- Ge5Sn [Cmmm, No. 65]: PBEsol N(E) within ~0.2 eV of EF 0.459 states/eV per atom
- Al4CoIr5 [P4/mmm, No. 123]: OFR2 N(E) within ~0.2 eV of EF 0.394 states/eV per atom, spin polarisation of the electronic states near the Fermi level -45.81 %, largest atomic spin magnetic moment 2.020 Bohr magnetons
- Al2CuIr [Cmme, No. 67]: N12 N(E) within ~0.2 eV of EF 0.078 states/eV per atom
- CrTa3Zr2 [R-3m, No. 166]: LAK N(E) within ~0.2 eV of EF 1.411 states/eV per atom
- ZrZn2 [Fd-3m], on the lattice of ZrCo2: PBEsol N(E) within ~0.2 eV of EF 0.993 states/eV per atom
- TaW2 [Fd-3m]: r²SCAN N(E) within ~0.2 eV of EF 0.768 states/eV per atom, arithmetic mean of the Voigt and Reuss shear moduli 95.09 GPa, modulus of elasticity (Hill average) 255.5 GPa, c11 366.1 GPa, c12 224.8 GPa, c44 116.0 GPa
- ordered Ga0.2In0.8As0.2Sb0.8 [R3m, No. 160]: HSE06 N(E) within ~0.2 eV of EF 0.036 states/eV per atom
- CoFe [Cmme, No. 67]: r²SCAN N(E) within ~0.2 eV of EF 0.688 states/eV per atom, mean Fermi speed 4.016 10⁵ m/s, spin polarisation of the electronic states near the Fermi level -61.58 %, largest atomic spin magnetic moment 2.685 Bohr magnetons [experimental value: CoFe (Pm-3m): ordered moment 2.9 μB (for Fe)]
- Mg5Zn [Amm2], +3% biaxial strain in the (100) plane, other dimensions held: PBEsol N(E) within ~0.2 eV of EF 0.359 states/eV per atom, strain-induced change in total energy 10.95 meV/atom, mean in-plane stress σ∥ (positive = tensile) 2.601 GPa
- Ca2Au3P [R-3m]: PBEsol+SOC N(E) within ~0.2 eV of EF 0.390 states/eV per atom
- Bi2CdSn2 [I4/mmm, No. 139]: PBEsol N(E) within ~0.2 eV of EF 0.522 states/eV per atom
- Cr2Co3 [I4/mmm], at 20 GPa: PBEsol N(E) within ~0.2 eV of EF 1.081 states/eV per atom, largest atomic spin magnetic moment 0.091 Bohr magnetons
- HHoS [P-6m2, No. 187]: BEEF-vdW N(E) within ~0.2 eV of EF 1.848 states/eV per atom, mean Fermi speed 0.485 10⁵ m/s, spin polarisation of the electronic states near the Fermi level -92.47 %, largest atomic spin magnetic moment 3.727 Bohr magnetons
- GeMn2W [P4/mmm, No. 123], +1.5% isotropic strain within the (001) plane: PBEsol N(E) within ~0.2 eV of EF 0.474 states/eV per atom, mean Fermi speed 3.263 10⁵ m/s, strain-induced change in total energy 7.833 meV/atom, mean in-plane stress σ∥ (positive = tensile) 6.580 GPa
- Cu4NiSr [P-6m2, No. 187], constrained to the SrPdCu4 lattice: GAM N(E) within ~0.2 eV of EF 0.388 states/eV per atom
- BaCu2Pb2Y [P-3m1, No. 164]: MS-B86bl N(E) within ~0.2 eV of EF 0.448 states/eV per atom
- C3Ti2Zr2 [C2/m, No. 12], under +4.5% shear between [001] and [010]: PBEsol N(E) within ~0.2 eV of EF 0.436 states/eV per atom, strain-induced change in total energy 12.58 meV/atom, stress in shear 6.821 GPa
- RhTi2 [I4/mmm, No. 139], -3% [001] uniaxial strain: HSE06 N(E) within ~0.2 eV of EF 0.304 states/eV per atom, mean Fermi speed 5.604 10⁵ m/s, strain-induced change in total energy 9.634 meV/atom, axial stress under uniaxial loading (tensile positive) -6.846 GPa
- C2NTi3 [Immm, No. 71]: PBEsol N(E) within ~0.2 eV of EF 0.262 states/eV per atom
- Ga5Ru2Sr [Immm, No. 71], under +3% shear between [010] and [100]: r2SCAN+rVV10 N(E) within ~0.2 eV of EF 0.504 states/eV per atom
- CrFeIr2 [Pmmm, No. 47], (001) biaxial strain, ε∥ = +3%, ε⊥ = 0: HISS N(E) within ~0.2 eV of EF 0.481 states/eV per atom, spin polarisation of the electronic states near the Fermi level -3.07 %
- HfTiRhAg3 [P4mm]: BLYP N(E) within ~0.2 eV of EF 0.863 states/eV per atom, largest atomic spin magnetic moment 0.000 Bohr magnetons
- HgNi2Sc3 [P4/mmm, No. 123]: vdW-DF-cx N(E) within ~0.2 eV of EF 0.703 states/eV per atom
- SnSe [P63/mmc], on the lattice of SnS: HSE12s N(E) within ~0.2 eV of EF 0.181 states/eV per atom, mean Fermi speed 8.079 10⁵ m/s